1. Σ37 (750)[001] symmetric tilt grain boundary in bcc Nb: r2SCAN (remark: not checked against measurements) work of separation W_sep to relaxed, clean crystal surfaces 3.85 J/m2, single-crystal cleavage work parallel to the boundary planes 4.65 J/m2
2. symmetric Σ19 [1-10] (331) tilt boundary of BCC tungsten: r2SCAN (remark: not checked against measurements) work of separation W_sep to relaxed, clean crystal surfaces 4.81 J/m2, single-crystal cleavage work parallel to the boundary planes 7.63 J/m2